Dy2O3 in Ia-3, Ce on Dy's site, on the 8a site with 6 O neighbours at a mean 2.28 Å
functional: r²SCAN with HSE06 band edges
remark: such peaks were too low in GaN; not checked against measurements
PL peak position for radiative hole capture by the 0 charge state: 2.34 eV

Al₇BN₈ in Cm, Pt substituting for B (Pt_{B}), alloy with an ordered atomic arrangement
functional: r²SCAN with HSE06 band edges
remark: such peaks were too low in GaN
peak emission energy Eem for electron capture at charge 0 (if radiative): 1.96 eV

Si2CN4 in Aea2, Cd on C's site
functional: r²SCAN with HSE06 band edges
remark: such peaks were too low in GaN
peak emission energy Eem for electron capture at charge +2 (if radiative): 2.84 eV

c-boron nitride, Au substituting for B (Au_{B})
functional: r²SCAN with HSE06 band edges
remark: such peaks were too low in GaN
PL peak position for radiative hole capture by the -1 charge state: 2.57 eV

ordered Ga₀.₇₅Al₀.₂₅P in P4̄3m, interstitial N atom (Nᵢ), alloy with an ordered atomic arrangement
functional: r²SCAN with HSE06 band edges
remark: a lower state may be missing; such peaks were too low in GaN
PL peak position for radiative hole capture by the -1 charge state: 0.83 eV

Ga7AlAs8 in F-43m, W on Ga's site, an ordered alloy, on the 4a site with 4 As neighbours at a mean 2.46 Å
functional: r²SCAN with HSE06 band edges
remark: such peaks were too low in GaN
PL peak position for radiative hole capture by the 0 charge state: 0.89 eV

zinc-blende BP in F-43m, Bi on B's site
functional: r²SCAN with HSE06 band edges
remark: an unsure finite-size correction; such peaks were too low in GaN
peak emission energy Eem for electron capture at charge +2 (if radiative): 1.12 eV

zinc-blende CdTe in F-43m, Zr on Cd's site
functional: r²SCAN+rVV10 with HSE06 band edges
remark: such peaks were too low in GaN
PL peak position for radiative hole capture by the +1 charge state: 0.64 eV

ordered Mg₀.₇₅Cd₀.₂₅Te in P4̄3m, Ti substituting for Mg (Ti_{Mg}), alloy with an ordered atomic arrangement
functional: r²SCAN+rVV10 with HSE06 band edges
remark: such peaks were too low in GaN; this method missed its lab check on levels
peak emission energy Eem for electron capture at charge +1 (if radiative): 1.19 eV